Simulation summary

| Formula | Symmetry | Case | Functional | Remark | Result |
|---|---|---|---|---|---|
| Ga6La | P4/nbm, No. 125 | - | DFT-r2SCAN | - | distance between nearest gallium atoms 2.45 Å; closest La–Ga contact distance 3.28 Å |
| AgPt2S3 | P-3m1 | - | DFT-r2SCAN | - | closest Pt–S contact distance 2.33 Å; closest Ag–Pt contact distance 2.82 Å |
| Bi2HgSn2 | P4/mbm, No. 127 | - | r2SCAN+rVV10 | - | electron occupation of the 6s subshell per bismuth atom 1.8; occupied Bi 6s band centre relative to E_F -10.75 eV; electron occupation of the 6p subshell per bismuth atom 3.1; occupied Bi 6p band centre relative to E_F -2.75 eV |
| Ba2Au3In4Bi | P-4m2 | - | DFT-r2SCAN | - | principal component of the electric field gradient at the barium site -4.05 ×10²¹ V/m²; EFG asymmetry parameter η at the Ba site 0.56; magnitude of the Ba quadrupole coupling constant 23.1 MHz; highest NQR transition frequency for Ba 12.1 MHz; principal component of the electric field gradient at the bismuth site -42.8 ×10²¹ V/m²; EFG asymmetry parameter η at the Bi site 0.00 |
| C3N3Ti8Zn2 | P-3m1, No. 164 | - | DFT-r2SCAN | - | average Bader volume per Ti atom 8.9 Å³; average Bader volume per Zn atom 21.1 Å³; average Bader volume per C atom 12.5 Å³; average Bader volume per N atom 11.5 Å³ |
| Sc4NiRh2Au | R-3m | - | DFT-r2SCAN | metallic, and in good metals electrons carry most of the heat | K/G 3.19; speed of sound (longitudinal) 4.87 km/s; transverse sound velocity 2.29 km/s; average sound velocity 2.58 km/s; T_Debye 298 K; amorphous limit of the lattice thermal conductivity 0.79 W/(m K) |
| Br6I2K3U | C2/m, No. 12 | - | r2SCAN+U | - | net magnetic moment μ 0.08 μ_B/atom |
| Pd3TaTi2 | Cmmm, No. 65 | - | DFT-r2SCAN | - | single-crystal elastic constant C11 215 GPa; single-crystal elastic constant C12 168 GPa; single-crystal elastic constant C13 136 GPa; single-crystal elastic constant C22 218 GPa; single-crystal elastic constant C23 140 GPa; single-crystal elastic constant C33 294 GPa |
| MnS3Sn | Pnma, No. 62 | - | r2SCAN+rVV10 | - | E_f -0.66 eV atom⁻¹ |
| BaGa2MgPd2 | P-3m1, No. 164 | - | DFT-r2SCAN | - | optical absorption per unit volume of a small spherical particle in water between 400 and 700 nm 33 μm²/μm³; optical absorption per unit volume of a small spherical particle in water between 700 and 1350 nm 5.0 μm²/μm³ |
| C6H20N3O8P | P21, No. 4 | - | r2SCAN+rVV10 | - | average Bader volume per C atom 8.5 Å³; average Bader volume per H atom 3.3 Å³; average Bader volume per P atom 2.8 Å³; average Bader volume per O atom 17.8 Å³; average Bader volume per N atom 14.4 Å³ |
| As2Pt5 | C2/c, No. 15 | - | DFT-r2SCAN | - | mean net atomic charge of Pt from Bader analysis -0.19 e; mean net atomic charge of As from Bader analysis 0.48 e |
| NaEuGdH6 | P3 | - | DFT-r2SCAN | - | calculated smallest valence-to-conduction band separation at the same k-point 0.41 eV |
| C21H15F2NO | P21, No. 4 | - | r2SCAN with spin–orbit coupling | - | VB spin splitting 0.00 meV; conduction-electron spin splitting 0.00 meV |
| AgSbCl4 | C2/c | - | r2SCAN+rVV10 | - | energy above hull (E_hull) 43 meV per atom; E_coh 2.78 eV atom⁻¹; theoretical density 3.94 g/cm3; formation energy per atom including spin-orbit coupling -0.907 eV atom⁻¹ |
| BaMg5Sn2 | Immm, No. 71 | 119Sn Mössbauer parameters | DFT-r2SCAN | - | Sn isomer shift relative to CaSnO3 or SnO2 1.88 mm/s; Sn Mössbauer ΔE_Q 0.24 mm/s; principal component of the electric field gradient at the tin site -2.86 ×10²¹ V/m²; EFG asymmetry parameter η at the Sn site 0.09 |
| IrNi5 | Amm2, No. 38 | - | DFT-r2SCAN | - | orbital-resolved DOS at E_F for Ni 3d (eV⁻¹ per Ni atom) 1.24; orbital-resolved DOS at E_F for Ir 5d (eV⁻¹ per Ir atom) 0.93 |
| MoCr3 | Fm-3m | - | DFT-r2SCAN | - | net magnetic moment μ 0.02 μ_B/atom |
| Cu2GeSeTe2 | Cmc21, No. 36 | - | r2SCAN+rVV10 | - | interband imaginary permittivity ε″ at 3 eV 8.8; interband imaginary permittivity ε″ at 5 eV 7.5 |
| KMoO6Ta | P3, No. 143 | - | DFT-r2SCAN | - | closest Mo–O contact distance 1.82 Å; closest Ta–O contact distance 1.88 Å; closest K–O contact distance 2.74 Å |
| Y4AlGe4 | C2/m | - | DFT-r2SCAN | - | shear modulus G 52.5 GPa; elastic modulus 130 GPa; Poisson coefficient 0.24; theoretical density 5.66 g/cm3; bulk modulus 82.5 GPa; Ranganathan–Ostoja-Starzewski anisotropy index 0.71 |
| K4N8TiU3 | C2, No. 5 | - | r2SCAN shifted to the HSE06 gap | - | static refractive index n(0) 2.38; high-frequency relative permittivity 5.68; refractive index n (λ = 589 nm) 2.55; long-wavelength refractive-index anisotropy 0.483; double refraction for 589 nm light 0.652; threshold energy for direct absorption of 1 per micrometer 2.59 eV |
| Co2HfY | P4/mmm, No. 123 | - | DFT-r2SCAN | - | atomic volume 17.4 Å3/atom |
| Ba2NpO6Rb3 | C2/m, No. 12 | - | DFT-r2SCAN | - | closest Np–O contact distance 2.17 Å; closest Ba–O contact distance 2.69 Å; closest Rb–O contact distance 2.85 Å |
| Mg2Rh5PtB2 | P4/mbm | - | DFT-r2SCAN | - | real part ε_1 of the complex permittivity for 633 nm light -3.7; ε_2 at 633 nm 23 |
| BaBi2O5 | Cmcm, No. 63 | - | DFT-r2SCAN | - | principal component of the electric field gradient at the barium site 16.6 ×10²¹ V/m²; EFG asymmetry parameter η at the Ba site 0.60; magnitude of the Ba quadrupole coupling constant 94.5 MHz; highest NQR transition frequency for Ba 50.0 MHz; principal component of the electric field gradient at the bismuth site -27.6 ×10²¹ V/m²; EFG asymmetry parameter η at the Bi site 0.20 |
| In3Se2Te2 | C2/m, No. 12 | - | r2SCAN+rVV10 | - | DOS(E_F) (with SOC) 0.21 per eV per atom |
| shandite-type In2Rh3S2 | - | - | DFT-r2SCAN | - | principal component of the electric field gradient at the rhodium site -0.89 ×10²¹ V/m²; EFG asymmetry parameter η at the Rh site 0.70; principal component of the electric field gradient at the sulfur site -3.90 ×10²¹ V/m²; EFG asymmetry parameter η at the S site 0.00; magnitude of the S quadrupole coupling constant 6.54 MHz; highest NQR transition frequency for S 3.27 MHz |
| AgBr6NaSn | P312, No. 149 | - | r2SCAN+rVV10 | - | electron density-of-states effective mass 0.50 m_e; conduction band effective density of states N_c at 300 K 9e+18 cm^-3; energy separation to the next conduction band 3.24 eV; hole eff. mass 2.3 m_e; density-of-states mass m_d* for holes 5.6 m_e; N_v at 300 K 3.3e+20 cm^-3 |
| O6Ta3Ti | R-3, No. 148 | - | r2SCAN+U | - | bulk modulus K 171 GPa |
| Cu2SnTe3 | Imm2 | - | r2SCAN+rVV10 | - | real part ε_1 of the complex permittivity for 633 nm light 9.2; ε_2 at 633 nm 6.9 |
| InNp2Rh2 | P4/mbm, No. 127 | - | DFT-r2SCAN | - | electron occupation of the 5s subshell per indium atom 1.1; occupied In 5s band centre relative to E_F -5.80 eV; electron occupation of the 5p subshell per indium atom 1.8; occupied In 5p band centre relative to E_F -2.40 eV |